DFT results

DFT (r2SCAN) gives rock-salt ZrC (space group Fm-3m) a mean phonon frequency ⟨ω⟩ for Zr atoms of 217 cm-1 and a mean phonon frequency ⟨ω⟩ for C atoms of 527 cm-1. r2SCAN+U gives Ca₂Na₃O₆W (space group C2/m, no. 12) a mean phonon frequency ⟨ω⟩ for Na atoms of 200 cm-1, a mean phonon frequency ⟨ω⟩ for Ca atoms of 254 cm-1, a mean phonon frequency ⟨ω⟩ for W atoms of 175 cm-1 and a mean phonon frequency ⟨ω⟩ for O atoms of 409 cm-1. r2SCAN+rVV10 predicts that MnSeTe₄Zn₄ (space group I4̄, no. 82) has a mean phonon frequency ⟨ω⟩ for Zn atoms of 139 cm-1, a mean phonon frequency ⟨ω⟩ for Mn atoms of 164 cm-1, a mean phonon frequency ⟨ω⟩ for Te atoms of 114 cm-1 and a mean phonon frequency ⟨ω⟩ for Se atoms of 155 cm-1. r2SCAN+U gives O₉Sc₄V₂ (space group P3̄c1, no. 165) a mean phonon frequency ⟨ω⟩ for Sc atoms of 280 cm-1, a mean phonon frequency ⟨ω⟩ for V atoms of 280 cm-1 and a mean phonon frequency ⟨ω⟩ for O atoms of 415 cm-1.